alpha-quartz SiO2 (P3221), Ga on Si's site next to P on Si's site, charge -1, spin 1/2, about C1 symmetry, nucleus: O with 1 P at 1.60 Å and 1 Si at 1.61 Å, 1.6 Å from the atom with the most spin by HSE06 hybrid DFT (remark: this charge is never the stable one) → isotropic ¹⁷O hyperfine coupling a -26.8 MHz, axial ¹⁷O hyperfine coupling b (A∥ = a + 2b) -4.12 MHz, quadrupole coupling eQVzz/h of ¹⁷O -7.58 MHz, field-gradient asymmetry η 0.27, net spin on the atom (in its Voronoi cell) 0.026 electrons, net s spin on the atom (in its PAW sphere) 0.003 electrons
Zr4CuP (P4/mcc) by r2SCAN meta-GGA → lattice constant a 6.499 Å, lattice constant c 5.357 Å
zinc-blende AlAs, interstitial F atom (F$_\text{i}$), in the lowest form on its migration path by r2SCAN meta-GGA (remark: not checked against measurements) → lowest principal value of the elastic dipole (positive if it expands the crystal) (charge -1, Fermi level at the valence band top) 0.2 eV, middle principal value of the elastic dipole (positive if it expands the crystal) (charge -1, Fermi level at the valence band top) 2.9 eV, highest principal value of the elastic dipole (positive if it expands the crystal) (charge -1, Fermi level at the valence band top) 3.8 eV
*SiBrCH3 → *SiCH3 + *Br on NbSi2(10-12) (Si-terminated) by harmonic transition-state theory on r2SCAN+rVV10//rev-vdW-DF2 (remark: the same calculation in rev-vdW-DF2 missed its lab check on barriers; the saddle has no imaginary mode on a rigid slab; the surface itself rearranges) → log10 of the forward rate constant in s⁻¹ (200 °C) 12.6, log10 of the forward rate constant in s⁻¹ (300 °C) 12.5, log10 of the forward rate constant in s⁻¹ (400 °C) 12.5, log10 of the backward rate constant in s⁻¹ (300 °C, per site at unit coverages) 4.0